compound; symmetry; system; method; remark; result
NbFe2In; Fm-3m, cubic; neutral indium antisite on the iron site (In_Fe), 32 atoms per supercell; r²SCAN; doubtful: the cells may be in different spin or electronic states, so their differences needn't come from the stated change; density of states within about 0.4 eV of the Fermi energy 0.926 states/eV per atom
CuFeCoGe2; P2/c; Au substituting for Cu, 1 in 6; GAM; -; density of states within about 0.4 eV of the Fermi energy 0.715 states/eV per atom
Zr2WTi2C5; R3m; neutral W vacancy, 40-atom cell; HSE; -; density of states within about 0.4 eV of the Fermi energy 0.165 states/eV per atom
RuCoCu2Al6; P3m1, trigonal; -; optB88-vdW; -; density of states within about 0.4 eV of the Fermi energy 0.389 states/eV per atom
NiAu7; Fm-3m, cubic; platinum replacing gold (Pt_Au) (next to 10 Au and 2 Ni), substitution level 1/28; r²SCAN-L; doubtful; density of states within about 0.4 eV of the Fermi energy 0.522 states/eV per atom
MnNi2Al4; R-3m, rhombohedral; -; LDA; -; "density of states within about 0.4 eV of the Fermi energy 0.602 states/eV per atom; spin polarization around the Fermi energy -49.85 %; largest atomic spin magnetic moment 1.555 Bohr magnetons"
La3Pt2NiIn3; P31m, trigonal; -; GGA-PBEsol; -; density of states within about 0.4 eV of the Fermi energy 0.666 states/eV per atom
Pt4Pd3Ni; C2/m, monoclinic; neutral nickel antisite on the palladium site (Ni_Pd) (next to 2 Ni, 2 Pd and 8 Pt), 32 atoms per supercell; r²SCAN; -; "density of states within about 0.4 eV of the Fermi energy 1.130 states/eV per atom; spin polarization around the Fermi energy -23.95 %; net spin magnetic moment per cell 12.77 Bohr magnetons; largest atomic spin magnetic moment 1.199 Bohr magnetons"
Cu3Si; Pmmn, orthorhombic; -; r²SCAN+D3(BJ); -; density of states within about 0.4 eV of the Fermi energy 0.254 states/eV per atom
Mg3Ir2PtIn3; P-62m; -; vdW-DF-cx; -; density of states within about 0.4 eV of the Fermi energy 0.426 states/eV per atom
ScTiN; Pnma; -; vdW-DF-cx; -; density of states within about 0.4 eV of the Fermi energy 0.810 states/eV per atom
Ta7VC8; P-1; neutral Ta vacancy (site 4 of 4), 32-atom cell; GGA-PBEsol; -; density of states within about 0.4 eV of the Fermi energy 0.333 states/eV per atom
La2NiS; Cmcm, orthorhombic; -; rev-vdW-DF2; -; density of states within about 0.4 eV of the Fermi energy 0.733 states/eV per atom
Y4Zn3In; R-3m, rhombohedral; lead replacing indium (Pb_In), substitution level 1/4; HSE; -; density of states within about 0.4 eV of the Fermi energy 0.560 states/eV per atom
HfZrNb2Si2; I4mm, tetragonal; aluminum replacing silicon (Al_Si) (next to 4 Hf, 4 Nb and 1 Zr), substitution level 1/10; r²SCAN; -; density of states within about 0.4 eV of the Fermi energy 0.506 states/eV per atom
L12 AuCu3; Pm-3m; -; r²SCAN-L; -; density of states within about 0.4 eV of the Fermi energy 0.290 states/eV per atom